| crystal | symmetry | method | remark | result |
|---|---|---|---|---|
| cubic ZrP₂O₇ (zirconium pyrophosphate) | Pa-3 | r²SCAN | has imaginary modes | high-frequency dielectric constant 2.74; refraction index 1.66; refractive index anisotropy (Δn) 0.000; reflectivity below the band gap 0.061; α_el 13.3 Å³ per formula unit; maximum polar-mode LO frequency ω_LO 1277 cm-1 |
| monoclinic Ba₂VOF₆ | Cc | r²SCAN+U and HSE06 | - | high-frequency dielectric constant 2.60; phonon contribution to the static permittivity 7.54; refraction index 1.61; refractive index anisotropy (Δn) 0.117; reflectivity below the band gap 0.055; α_el 12.7 Å³ per formula unit |